DFT results

missing O atom near the interface of amorphous Al2O3 with amorphous SiO2, 3.0 Å into the amorphous SiO2 from interface 2, at a site bonded to 2 Si / r2SCAN (remark: one site in one model; not converged with the cell's size; the same calculation in HSE06 missed its lab check) / (+2/0) charge transition level above the VBM of amorphous Al2O3 1.34 eV